Computed values

delta-MoN (space group P63mc), Pd substituting for Mo (site 1 of 2), 1 in 16
functional: PBEsol
remark: doubtful: a reported test of magnetic order or of stability may not show what is said of it
energy of substitution: 3.30 eV

orthorhombic Cr₃GaC (space group Cmcm, orthorhombic)
functional: MACE-MPA-0 (machine-learned potential)
remark: without LO-TO splitting
highest optical phonon frequency at Γ: 603 cm^-1

orthorhombic Zr₃MoV₂Si₃ (space group Amm2, orthorhombic)
functional: rSCAN
D(E) averaged from about 0.4 eV below to about 0.4 eV above EF: 0.677 states/eV per atom
degree of spin polarisation around EF: 18.62 %
maximum spin magnetic moment on a single atom: 1.711 μ_B

rhombohedral Cs₂K₂ZnBiSb (space group R3m, rhombohedral)
functional: PBEsol
hole eff. mass (directional harmonic avg.): 1.266 m_0
G_VRH: 5.74 GPa
Hill Young's modulus EH: 14.69 GPa
highest Γ-point phonon frequency of the simulation cell: 263.2 cm^-1
energy of mixing ΔE_mix (reference states: Cs₂K₂ZnSb₂ and Cs₂K₂ZnBi₂, both in space group R-3m): 0.740 meV atom⁻¹
Hill-averaged Poisson ratio: 0.279

Sc3Hf5N8 (space group R-3m)
functional: r²SCAN
cell parameter a: 6.380 Å
cell length c: 15.64 Å

rhombohedral Ag₂PbSnCl₆ (space group R3, rhombohedral), zinc atom occupying a silver lattice site (Zn_Ag) (site 2 of 2), doped with 25% zinc
functional: TASK
maximum spin magnetic moment on a single atom: 0.360 μ_B

tetragonal MnPd₅Bi (space group P4/mmm, tetragonal), neutral manganese-on-palladium antisite defect (Mn_Pd) (10-fold site), 28-atom supercell, referenced to the pure elements
functional: PBEsol
E_f: 0.85 eV

tetragonal Ti₃RhPt₂ (space group P4/mmm, tetragonal)
functional: r²SCAN
D(E) averaged from about 0.2 eV below to about 0.2 eV above EF: 1.075 states/eV per atom

TlCr5Se8 (space group P-1), Ti substituting for Cr (site 1 of 3), 1 in 10
functional: r²SCAN
energy of substitution: -1.15 eV

monoclinic ordered Mg₀.₂₅Zn₀.₇₅S₀.₂₅Se₀.₇₅ (space group Cm, monoclinic), neutral magnesium-on-zinc antisite defect (Mg_Zn) (site 1 of 3), cell size N_atoms = 32
functional: DSH
calculated max. energy gap near EF: 3.554 eV
calculated E_gap (HOMO-LUMO): 3.554 eV

Hf2N2O (space group P21/m), (010) surface, 5.1 Å film
functional: HSE06
mean distance to the closest neighbouring atom: 2.037 Å
distance between the top and bottom atomic planes of the slab: 4.046 Å
smallest interatomic separation: 1.895 Å

tetragonal MgZr₂In (space group P4/mmm, tetragonal), gallium atom occupying an indium lattice site (Ga_In), 1 out of 8
functional: GAM
D(E) averaged from about 0.4 eV below to about 0.4 eV above EF: 0.886 states/eV per atom

α-gallia (space group R-3c, rhombohedral), gold atom occupying a gallium lattice site (Au_Ga), doped with 25% gold
functional: HSE06
calculated max. energy gap near EF: 1.827 eV
calculated E_gap (HOMO-LUMO): 1.827 eV
total spin magnetic moment of the cell: 2 μ_B
maximum spin magnetic moment on a single atom: 0.951 μ_B
expt.: undoped Ga2O3 (α, corundum, R-3c): band gap 5.1 eV

Cr2Al3 (space group P4132), (110) surface, 9.1 Å film
functional: HSE12s
workfunction: 4.20 eV

rhombohedral CoPd₂Ni (space group R3m, rhombohedral)
functional: PET-OMat-S (machine-learned potential)
V/N: 13.3 Å³ per atom

La5PSe4 (space group I4/mmm), neutral P interstitial, 30-atom cell, from the pure elements
functional: r²SCAN+D3(BJ)-ATM
E_f: 1.20 eV

tetragonal Ir₂NiO₆ (space group P4₂/mnm, tetragonal), (0 0 1) surface plane, 9.2 Å thick layer
functional: PBEsol
surface formation energy: 2.66 J/m^2

monoclinic AgZnGaSe₃ (space group Cm, monoclinic), neutral gallium-on-silver antisite defect (Ga_Ag), cell size N_atoms = 36
functional: GW (G0W0 from r²SCAN)
calculated max. energy gap near EF: 1.476 eV
calculated E_gap (HOMO-LUMO): 1.476 eV

monoclinic ScInS₃ (space group P2₁/m, monoclinic)
functional: rVV10
hole eff. mass (directional harmonic avg.): 0.604 m_0

Ruddlesden-Popper distrontium titanate, (0 0 1) surface plane, 12.5 Å thick layer
functional: HSEsol
ionization energy: 5.13 eV

cubic Rh₂CuGe (space group Fm-3m, cubic), neutral nitrogen at an interstitial site (Nᵢ), cell size N_atoms = 32
functional: HSE06
D(E) averaged from about 0.4 eV below to about 0.4 eV above EF: 0.239 states/eV per atom

Pt4Ni (space group I4/m)
functional: PBEsol
V/N: 14.2 Å³ per atom

orthorhombic TiVO₄ (space group Pmc2₁, orthorhombic), bismuth atom occupying a vanadium lattice site (Bi_V), 1 out of 4
functional: SOGGA
total spin magnetic moment of the cell: 2 μ_B
maximum spin magnetic moment on a single atom: 0.916 μ_B

Y2Ta2C3 (space group P-1)
functional: HSE06
D(E) averaged from about 0.4 eV below to about 0.4 eV above EF: 0.312 states/eV per atom